Within RPBE//rev-vdW-DF2, the loss of one F atom from adsorbed AlF3 to the Ir(111) surface, leaving AlF2* and F* (remark: this method puts whole depositions too far uphill) is found to have a Δ_rE for separately adsorbed species of 0.96 eV. Within r2SCAN+rVV10//rev-vdW-DF2, the elementary step CHCC* + * → CH* + C2* on Cu(111) (remark: not checked against measurements) is found to have a Δ_rE for separately adsorbed species of 0.94 eV.